Computed values

Compound	Symmetry	Functional	Result
Pd2Y5Sb	I4/mcm	DFT-r2SCAN	average partial charge on yttrium by Bader partitioning 1.41 e; average partial charge on palladium by Bader partitioning -2.27 e; average partial charge on antimony by Bader partitioning -2.25 e
InZnSrBa	F-43m	DFT-r2SCAN	average partial charge on barium by Bader partitioning 1.06 e; average partial charge on strontium by Bader partitioning 1.28 e; average partial charge on zinc by Bader partitioning -0.90 e; average partial charge on indium by Bader partitioning -1.44 e
C6H6AgNO3S	P21/c	r2SCAN+rVV10	average partial charge on silver by Bader partitioning 0.68 e; average partial charge on carbon by Bader partitioning 0.02 e; average partial charge on oxygen by Bader partitioning -1.39 e; average partial charge on nitrogen by Bader partitioning -1.20 e; average partial charge on hydrogen by Bader partitioning 0.21 e; average partial charge on sulfur by Bader partitioning 3.34 e
Zn2Pd6La3	Im-3m	DFT-r2SCAN	average partial charge on lanthanum by Bader partitioning 1.31 e; average partial charge on palladium by Bader partitioning -0.66 e; average partial charge on zinc by Bader partitioning 0.03 e
Ta2SrFr2O7	I4/mmm	DFT-r2SCAN	average partial charge on francium by Bader partitioning 0.86 e; average partial charge on strontium by Bader partitioning 1.65 e; average partial charge on tantalum by Bader partitioning 3.00 e; average partial charge on oxygen by Bader partitioning -1.34 e
Sr8P5I	I-4	r2SCAN+rVV10	average partial charge on strontium by Bader partitioning 1.39 e; average partial charge on phosphorus by Bader partitioning -2.05 e; average partial charge on iodine by Bader partitioning -0.89 e
BiLa6Sb2Se3	C2/m	r2SCAN+rVV10	average partial charge on lanthanum by Bader partitioning 1.56 e; average partial charge on bismuth by Bader partitioning -1.58 e; average partial charge on antimony by Bader partitioning -1.69 e; average partial charge on selenium by Bader partitioning -1.48 e
AlFePt2	Pmmn	DFT-r2SCAN	average partial charge on platinum by Bader partitioning -1.45 e; average partial charge on iron by Bader partitioning 0.81 e; average partial charge on aluminum by Bader partitioning 2.10 e